DFT results

| Formula | Case | Theory | Remark | Result |
|---|---|---|---|---|
| amorphous In-Ga-Zn oxide (In:Ga:Zn = 1:4:1) | In atom (bonded to 6 O at 2.10 to 2.47 Å), defect-free, quenched sample 8 | LAK on r2SCAN geometries | such values missed their lab check, which had only other elements; a learned potential made the glass | ¹¹⁵In quadrupolar coupling constant C_Q 159 MHz |
| amorphous indium gallium oxide with an atomic In:Ga ratio of 3:1 | In atom (bonded to 6 O; 3.40 Å from the defect) at interstitial H (charge +1; as a hydroxyl; nearest metals Ga at 2.4 Å, In at 2.6 Å, In at 2.7 Å, In at 3.4 Å and In at 3.6 Å) | LAK on r2SCAN geometries | such values missed their lab check, which had only other elements; a learned potential made the glass | ¹¹⁵In quadrupolar coupling constant C_Q -188 MHz |
| amorphous In-Ga-Zn-O (In:Ga:Zn = 10:1:1) | In atom (neighbours O at 2.05, 2.13, 2.15, 2.28 and 2.29 Å; H at 1.92 Å; nearest metal In at 3.19 Å; 1.92 Å from the defect) at interstitial H (charge -1; as H on metal; nearest metals In at 1.9 Å, In at 2.1 Å, Ga at 2.3 Å, Ga at 2.6 Å and In at 2.8 Å) | r2SCAN meta-GGA | such values missed their lab check, which had only other elements; a learned potential made the glass; usually not the lowest form at this charge | ¹¹⁵In quadrupolar coupling constant C_Q -146 MHz; quadrupole asymmetry parameter η 0.70 |
| amorphous indium gallium oxide with an atomic In:Ga ratio of 2:1 | In atom (neighbours O at 2.04, 2.05, 2.10, 2.16 and 2.35 Å; nearest metal In at 3.07 Å; 2.32 Å from the defect) at interstitial H (charge +1; as a hydroxyl; nearest metals In at 2.3 Å, Ga at 2.4 Å, Ga at 2.7 Å, In at 3.0 Å and In at 3.2 Å) | LAK on r2SCAN geometries | such values missed their lab check, which had only other elements; a learned potential made the glass | ¹¹⁵In quadrupolar coupling constant C_Q -248 MHz; quadrupole asymmetry parameter η 0.81 |
| amorphous indium zinc oxide with an atomic In:Zn ratio of 2:1 | In atom (bonded to 6 O; 3.34 Å from the defect) at an O vacancy (charge 0; the missing O was bonded to 4 In; nearest metals In at 2.0 Å, In at 2.0 Å, In at 2.5 Å, In at 2.6 Å and In at 3.3 Å) | LAK on r2SCAN geometries | such values missed their lab check, which had only other elements; a learned potential made the glass; it may ionize in a larger cell; includes a lasting rearrangement of the glass | ¹¹⁵In quadrupolar coupling constant C_Q 199 MHz |
| amorphous indium zinc oxide with an atomic In:Zn ratio of 5:1 | In atom (bonded to 6 O at 2.11 to 2.29 Å), defect-free, quenched sample 6 | LAK on r2SCAN geometries | such values missed their lab check, which had only other elements; a learned potential made the glass | ¹¹⁵In quadrupolar coupling constant C_Q -191 MHz |
| amorphous In-Ga-Zn-O (In:Ga:Zn = 5:1:3) | In atom (bonded to 6 O at 2.11 to 2.49 Å), defect-free, quenched sample 5 | LAK on r2SCAN geometries | such values missed their lab check, which had only other elements; a learned potential made the glass | ¹¹⁵In quadrupolar coupling constant C_Q 320 MHz |
| amorphous In-Ga-Zn-O (In:Ga:Zn = 1:2:1) | In atom (bonded to 5 O; to 6 O without the defect; 2.84 Å from the defect) at an O vacancy holding one H (charge +1; as H on metal; the missing O was bonded to 1 In and 2 Ga; nearest metals Ga at 1.6 Å, Ga at 2.8 Å, In at 2.8 Å, In at 2.9 Å and Zn at 3.2 Å) | HSE06 on r2SCAN geometries | such values missed their lab check, which had only other elements; a learned potential made the glass | ¹¹⁵In quadrupolar coupling constant C_Q 335 MHz |
| amorphous indium zinc oxide with an atomic In:Zn ratio of 1:2 | In atom (bonded to 5 O at 2.06 to 2.29 Å), defect-free, quenched sample 4 | LAK on r2SCAN geometries | such values missed their lab check, which had only other elements; a learned potential made the glass | ¹¹⁵In quadrupolar coupling constant C_Q -73 MHz |
| amorphous In-Ga-Zn oxide (In:Ga:Zn = 3:2:1) | In atom (with a share of the trapped electrons; neighbours O at 2.10, 2.20, 2.27, 2.40 and 2.53 Å; nearest metal In at 3.00 Å; 1.9 Å from the defect) at an O vacancy (charge 0; the missing O was bonded to 3 In and 1 Ga; nearest metals In at 1.9 Å, In at 2.1 Å, In at 2.4 Å, Ga at 2.4 Å and Ga at 3.7 Å) | r2SCAN meta-GGA | such values missed their lab check, which had only other elements; a learned potential made the glass; it may ionize in a larger cell; the sign means little, as η is near 1 | ¹¹⁵In quadrupolar coupling constant C_Q 325 MHz; quadrupole asymmetry parameter η 0.87 |
| amorphous In-Ga-Zn-O (In:Ga:Zn = 4:1:1) | In atom (neighbours O at 2.09, 2.09, 2.13, 2.15, 2.29 and 2.48 Å; nearest metal Zn at 2.98 Å; 3.23 Å from the defect) at interstitial H (charge +1; as a hydroxyl; nearest metals In at 2.7 Å, Zn at 2.7 Å, Zn at 2.8 Å, In at 2.8 Å and In at 2.9 Å) | HSE06 on r2SCAN geometries | such values missed their lab check, which had only other elements; a learned potential made the glass | ¹¹⁵In quadrupolar coupling constant C_Q -186 MHz; quadrupole asymmetry parameter η 0.55 |
| amorphous In2O3 | In atom (bonded to 5 O; to 6 O without the defect; 2.81 Å from the defect) at an O vacancy (charge 0; the missing O was bonded to 4 In; nearest metals In at 2.0 Å, In at 2.1 Å, In at 2.3 Å, In at 2.8 Å and In at 3.4 Å) | r2SCAN meta-GGA | such values missed their lab check, which had only other elements; a learned potential made the glass; the structure isn't a minimum in HSE06; it may ionize in a larger cell; the sign means little, as η is near 1 | ¹¹⁵In quadrupolar coupling constant C_Q 52 MHz; quadrupole asymmetry parameter η 0.90 |
| amorphous In-Ga-Zn-O (In:Ga:Zn = 2:1:3) | In atom (bonded to 5 O at 2.05 to 2.22 Å), defect-free, quenched sample 5 | r2SCAN with semicore states | such values missed their lab check, which had only other elements; a learned potential made the glass | ¹¹⁵In quadrupolar coupling constant C_Q 258 MHz |
| amorphous In-Zn oxide (In:Zn = 1:1) | In atom (bonded to 6 O at 2.10 to 2.35 Å), defect-free, quenched sample 5 | LAK on r2SCAN geometries | such values missed their lab check, which had only other elements; a learned potential made the glass | ¹¹⁵In quadrupolar coupling constant C_Q 152 MHz |
| amorphous In-Ga-Zn-O (In:Ga:Zn = 2:3:1) | In atom (bonded to 6 O at 2.08 to 2.37 Å), defect-free, quenched sample 6 | LAK on r2SCAN geometries | such values missed their lab check, which had only other elements; a learned potential made the glass | ¹¹⁵In quadrupolar coupling constant C_Q -179 MHz |
| amorphous In-Ga-Zn-O (In:Ga:Zn = 3:1:1) | In atom (bonded to 5 O; 3.64 Å from the defect) at an O vacancy with one H 3.6 Å away (charge -1; as H on metal; the missing O was bonded to 2 In and 1 Zn; the metals nearest to the vacant site are In at 1.6 Å, In at 2.1 Å, In at 2.2 Å, Zn at 2.6 Å and Zn at 3.1 Å) | r2SCAN meta-GGA | such values missed their lab check, which had only other elements; a learned potential made the glass; it may ionize in a larger cell; metals trap two of the electrons, and in HSE06 such forms are almost never as stable as charge +1 | ¹¹⁵In quadrupolar coupling constant C_Q 185 MHz; quadrupole asymmetry parameter η 0.50 |
| amorphous In-Ga-Zn-O (In:Ga:Zn = 2:1:2) | In atom (bonded to 6 O; 3.70 Å from the defect) at an O vacancy with one H 2.1 Å away (charge -1; as H on metal; the missing O was bonded to 3 In and 1 Zn; the metals nearest to the vacant site are Zn at 1.7 Å, In at 1.7 Å, In at 2.1 Å, In at 2.6 Å and Zn at 3.6 Å) | LAK on r2SCAN geometries | such values missed their lab check, which had only other elements; a learned potential made the glass; it may ionize in a larger cell; metals trap two of the electrons, and in HSE06 such forms are almost never as stable as charge +1 | ¹¹⁵In quadrupolar coupling constant C_Q 188 MHz |
| amorphous indium gallium oxide with an atomic In:Ga ratio of 1:2 | In atom (bonded to 5 O; to 6 O without the defect; 2.50 Å from the defect) at an O vacancy (charge 0; the missing O was bonded to 2 In and 1 Ga; nearest metals Ga at 1.4 Å, In at 2.1 Å, In at 2.5 Å, Ga at 2.9 Å and Ga at 3.3 Å) | LAK on r2SCAN geometries | such values missed their lab check, which had only other elements; a learned potential made the glass | ¹¹⁵In quadrupolar coupling constant C_Q 168 MHz |
| amorphous In-Ga-Zn oxide (In:Ga:Zn = 4:2:3) | In atom (with a share of the trapped electrons; neighbours O at 2.16, 2.19, 2.24 and 2.24 Å; nearest metal In at 3.16 Å; 1.96 Å from the defect) at an O vacancy holding one H (charge -1; as H on metal; the missing O was bonded to 3 In and 1 Zn; nearest metals In at 2.0 Å, In at 2.0 Å, Zn at 2.3 Å, In at 2.7 Å and Zn at 3.2 Å) | r2SCAN meta-GGA | such values missed their lab check, which had only other elements; a learned potential made the glass; it may ionize in a larger cell; metals trap two of the electrons, and in HSE06 such forms are almost never as stable as charge +1 | ¹¹⁵In quadrupolar coupling constant C_Q 278 MHz; quadrupole asymmetry parameter η 0.32 |
| amorphous In-Ga-Zn-O (In:Ga:Zn = 5:1:6) | In atom (bonded to 6 O at 2.14 to 2.32 Å), defect-free, quenched sample 5 | r2SCAN with semicore states | such values missed their lab check, which had only other elements; a learned potential made the glass | ¹¹⁵In quadrupolar coupling constant C_Q 165 MHz |